Computed values

K₂Co₃V₂O₈(OH)₂(100) surface (#12) / r2SCAN+U / cation-site H₂O adsorption energy: -1.02 eV / cation-site NH₃ adsorption energy: -0.75 eV / cation-site adsorption energy of H₂O relative to that of NH₃: -0.27 eV
HfZr₂SnO₈(001) surface (#3), on: cation / r2SCAN (remark: with the H2O split) / cation-site H₂O adsorption energy: -1.78 eV / cation-site adsorption energy of H₂O relative to that of NH₃: -0.28 eV
LuYO₂(O₂) (#8), (010) surface / r2SCAN (remark: with the H2O split) / cation-site H₂O adsorption energy: -1.93 eV / cation-site adsorption energy of H₂O relative to that of NH₃: -0.61 eV
Ba₂Ga₂Ti₄O₁₃(201̄) surface (#12) / r2SCAN+U / cation-site H₂O adsorption energy: -1.19 eV / cation-site NH₃ adsorption energy: -1.41 eV / cation-site adsorption energy of H₂O relative to that of NH₃: 0.22 eV
LuWO4 (P2/c), (010) surface / r2SCAN+U (remark: with the H2O split) / cation-site H₂O adsorption energy: -1.23 eV / cation-site adsorption energy of H₂O relative to that of NH₃: -0.11 eV
Na₂BeSiO₄(001) surface (#14) / r2SCAN / cation-site H₂O adsorption energy: -0.79 eV / cation-site NH₃ adsorption energy: -0.65 eV / cation-site adsorption energy of H₂O relative to that of NH₃: -0.14 eV
Ga₄TiO₈(201̄) surface (#12) / r2SCAN / cation-site H₂O adsorption energy: -1.34 eV / cation-site NH₃ adsorption energy: -1.51 eV / cation-site adsorption energy of H₂O relative to that of NH₃: 0.16 eV
In₂Ti₂O₇(110) surface (#12) / r2SCAN / cation-site H₂O adsorption energy: -1.06 eV / cation-site CO adsorption energy: -0.38 eV / cation-site adsorption energy of CO relative to that of H₂O: 0.68 eV
SrGd2O4 (Pnma), (001) surface / r2SCAN (remark: with the H2O split) / cation-site H₂O adsorption energy: -1.62 eV / cation-site adsorption energy of CO relative to that of H₂O: 1.22 eV
Li₂PbSiO₄(101̄0) surface (#152), on: cation / r2SCAN / cation-site H₂O adsorption energy: -1.13 eV / cation-site NH₃ adsorption energy: -0.75 eV / cation-site adsorption energy of H₂O relative to that of NH₃: -0.38 eV
SnV₃O₉(010) surface (#9) / r2SCAN+U / cation-site H₂O adsorption energy: -1.14 eV / cation-site CO adsorption energy: -0.61 eV / cation-site adsorption energy of CO relative to that of H₂O: 0.52 eV
AlV₃O₉(100) surface (#15), on: cation, u: V 0.5 / r2SCAN+U with 0.5 eV on V (remark: with the H2O split) / cation-site H₂O adsorption energy: -1.70 eV